Calculated properties

Within r2SCAN, a (11-20) slab of CdAlSbTe [R3m] (remark: on (11−20), next to Al and Sb) is found to have a H<sub>2</sub> dissociation barrier starting from the gas-phase molecule at the DFT level used of 0.99 eV, a saddle-point energy for dissociating H<sub>2</sub> with the trial's exchange-correlation functional of 0.99 eV and a final-state energy E<sub>FS</sub> for H<sub>2</sub> dissociation onto adjacent sites, with this calculation's XC functional of 0.23 eV.
A (001) slab of CaSc<sub>2</sub>O<sub>4</sub> [Pnma] was studied in r2SCAN (remark: on (001), next to Ca and O), where its H<sub>2</sub> dissociation barrier starting from the gas-phase molecule at the DFT level used equals 0.25 eV, its H<sub>2</sub> dissociation barrier relative to the adsorbed molecule at the DFT level used equals 0.41 eV and its saddle-point energy for dissociating H<sub>2</sub> with the trial's exchange-correlation functional equals 0.25 eV.